Calculated properties

Formula & System & Functional & Remark & 17O isotropic hyperfine interaction at the main spin-bearing atom, charge state -1 [MHz] \\
\hline
O_i near the a-Al$_{2}$O$_{3}$/a-SiO$_{2}$ interface & 0.3 Å into the amorphous SiO2 from interface 2, bonded to 1 Al + 1 O + 1 Si at charge 0, bonded to 3 Al at charge -2 & HSE06 & one site in one model; its depth differs with its charge; this method missed its lab check & -48.2 \\